Calculated properties

r2SCAN on r2SCAN+rVV10 geometries run on clean (100)-oriented MgO surface, C atom (bonded to O and 2 C; one of 2 alike) of intact adsorbed acetylacetone (enol), 0.71 nm⁻² coverage (remark: at best metastable, as a reacted form is lower) finished: CLS_max − CLS_min for C 1s over like atoms (initial state) = 0.10 eV